Task: estimate the collision-limit rate theory on PBE0-D3(BJ)//ωB97X-D3(BJ) result for the gas-phase reaction Al(CH3CH(CH3)O)(CH3)2 + Si(OH)2(OSiH3)2 → Al(OSi(OH)(OSiH3)2)(CH3)2 + CH3CH(CH3)OH (second reactant: a molecular model of a geminal silanol; surface modeled: silica) (remark: not checked against measurements; no saddle was found, and the real rate may be far lower; the pair has a much lower bound form, so the molecule may stay on the site instead; the new group bends back onto the metal, which a surface may not allow).
Answer: upper limit to log₁₀ k at 100 °C (high-pressure limit, k in cm³ molecule⁻¹ s⁻¹) -9.6, upper limit to log₁₀ k at 200 °C (high-pressure limit, k in cm³ molecule⁻¹ s⁻¹) -9.5, upper limit to log₁₀ k at 300 °C (high-pressure limit, k in cm³ molecule⁻¹ s⁻¹) -9.5 and upper limit to log₁₀ k at 400 °C (high-pressure limit, k in cm³ molecule⁻¹ s⁻¹) -9.4

Q: What does collision-limit rate theory on PW6B95-D3(BJ)//ωB97X-D3(BJ) give for the gas-phase conversion of ScBr$_3$ to Sc(CH$_3$CH$_2$O)Br$_2$ via protonolysis by CH$_3$CH$_2$OH with release of HBr (remark: the same calculation in ωB97M-V missed its lab check on rates; no saddle was found, and the real rate may be far lower; the pair may be trapped as a complex)?
A: The upper limit to log₁₀ k at 100 °C (high-pressure limit, k in cm³ molecule⁻¹ s⁻¹) is -11.1, the upper limit to log₁₀ k at 200 °C (high-pressure limit, k in cm³ molecule⁻¹ s⁻¹) is -10.8, the upper limit to log₁₀ k at 300 °C (high-pressure limit, k in cm³ molecule⁻¹ s⁻¹) is -10.7 and the upper limit to log₁₀ k at 400 °C (high-pressure limit, k in cm³ molecule⁻¹ s⁻¹) is -10.5.

Task: estimate the collision-limit rate theory on PW6B95-D3(BJ)//ωB97X-D3(BJ) result for the gas-phase conversion of Al(NH$_2$)F$_2$ to Al(NH$_2$)$_2$F via protonolysis by NH$_3$ with release of HF (remark: the same calculation in ωB97M-V missed its lab check on rates; no saddle was found, and the real rate may be far lower; the pair may be trapped as a complex).
Answer: upper limit to log₁₀ k at 100 °C (high-pressure limit, k in cm³ molecule⁻¹ s⁻¹) -22.3, upper limit to log₁₀ k at 200 °C (high-pressure limit, k in cm³ molecule⁻¹ s⁻¹) -19.5, upper limit to log₁₀ k at 300 °C (high-pressure limit, k in cm³ molecule⁻¹ s⁻¹) -17.6 and upper limit to log₁₀ k at 400 °C (high-pressure limit, k in cm³ molecule⁻¹ s⁻¹) -16.3